Simulation summary

crystal; space group; system; theory; result; observed
orthorhombic CrMoO4F4; Amm2, orthorhombic; -; r²SCAN+rVV10; "density 3.82 g/cm³; energy above competing phases 64 meV/atom; cohesive energy 4.70 eV/atom"; -
MgV4O5; I4/mmm; -; DFT (r2SCAN); "density 5.21 g/cm³; energy above competing phases 44 meV/atom; cohesive energy 5.81 eV/atom"; -
triclinic scandium titanium chloride (ScTiCl6); P-1, triclinic; without spin polarization; r²SCAN+rVV10; "density 2.52 g/cm³; cohesive energy 4.28 eV/atom"; -
tetragonal Ba-Cu-Sn compound BaCu2Sn2; P4/nmm, tetragonal; -; DFT (r2SCAN); "density 7.09 g/cm³; energy above competing phases 65 meV/atom; cohesive energy 3.62 eV/atom; states at Fermi level 0.44 per eV per atom"; -
MgTiNi2Sb2; I-42d; -; DFT-PBE; "density 6.64 g/cm³; cohesive energy 4.17 eV/atom"; -
rhombohedral osmium rhodium silicide (Os3RhSi4); R3, rhombohedral; -; DFT (r2SCAN); "density 12.20 g/cm³; energy above competing phases 70 meV/atom; cohesive energy 6.48 eV/atom; states at Fermi level 0.42 per eV per atom"; -
NaGeCl3; R-3; -; r²SCAN+rVV10; "density 2.59 g/cm³; energy above competing phases 39 meV/atom; cohesive energy 3.22 eV/atom"; -
triclinic BaFeSi2O6; P-1, triclinic; -; r²SCAN+U; density 3.90 g/cm³; -
triclinic vanadium rhenium chloride (VReCl6); P-1, triclinic; -; r²SCAN+U+rVV10; density 4.15 g/cm³; -
orthorhombic Li2CdSiSe2S2; Pmn2_1, orthorhombic; -; DFT (r2SCAN); "density 3.48 g/cm³; energy above competing phases -4 meV/atom; cohesive energy 3.54 eV/atom"; -
fergusonite YbNbO4; -; -; DFT-PBE; "density 7.41 g/cm³; energy above competing phases -58 meV/atom; cohesive energy 6.40 eV/atom; states at Fermi level 0.57 per eV per atom"; -
trigonal Zr2CCl2; P-3m1, trigonal; without spin polarization; r²SCAN+rVV10; "density 4.82 g/cm³; cohesive energy 6.25 eV/atom; states at Fermi level 0.281 per eV per atom"; -
orthorhombic yttrium platinum germanide (Y2PtGe6); Amm2, orthorhombic; -; DFT (r2SCAN); "density 7.41 g/cm³; cohesive energy 4.70 eV/atom; states at Fermi level 0.23 per eV per atom"; -
tetragonal GdO(OH); -; -; DFT (r2SCAN); "density 7.16 g/cm³; energy above competing phases -31 meV/atom; cohesive energy 5.80 eV/atom"; -
orthorhombic Ba-Pd-Zn compound BaPd3Zn5; Cmcm, orthorhombic; -; r²SCAN+rVV10; "density 7.79 g/cm³; energy above competing phases 68 meV/atom; cohesive energy 3.10 eV/atom; states at Fermi level 0.40 per eV per atom"; -
tetragonal zirconium tantalum molybdenum carbide (Zr6Ta3Mo2C9); I4/mmm, tetragonal; -; DFT (r2SCAN); "density 8.89 g/cm³; energy above competing phases 117 meV/atom; cohesive energy 7.61 eV/atom; states at Fermi level 0.21 per eV per atom"; -
monoclinic Fe2(PO4)F3; C2, monoclinic; -; DFT-PBE; "density 2.04 g/cm³; energy above competing phases 71 meV/atom; cohesive energy 4.83 eV/atom"; -
orthorhombic calcium yttrium thorium telluride (CaY2ThTe6); Fdd2, orthorhombic; -; r²SCAN+rVV10; "density 5.61 g/cm³; energy above competing phases 42 meV/atom; cohesive energy 4.84 eV/atom"; -
skutterudite CoP3; -; -; DFT-PBE; "density 4.38 g/cm³; energy above competing phases -110 meV/atom; cohesive energy 4.40 eV/atom; states at Fermi level 0.03 per eV per atom"; density = 4.41 g/cm³ (skutterudite, 298 K, X-ray density)
cubic CdMn7O12; -; -; DFT (r2SCAN); "density 5.75 g/cm³; energy above competing phases 22 meV/atom; cohesive energy 4.87 eV/atom; states at Fermi level 0.13 per eV per atom"; -
BaTiFeAs2; P42/mmc; -; DFT (r2SCAN); "density 5.80 g/cm³; energy above competing phases 12 meV/atom; cohesive energy 4.38 eV/atom; states at Fermi level 0.37 per eV per atom"; -
Rb6V11O28; P1; -; r²SCAN+U; "density 3.61 g/cm³; energy above competing phases 38 meV/atom"; -
orthorhombic LaCo2AsN; Cmcm, orthorhombic; -; DFT (r2SCAN); "density 7.85 g/cm³; cohesive energy 4.95 eV/atom; states at Fermi level 0.53 per eV per atom"; -
tetragonal barium nickel carbide (BaNiC2); I-4m2, tetragonal; -; DFT (r2SCAN); "density 4.37 g/cm³; cohesive energy 5.57 eV/atom"; -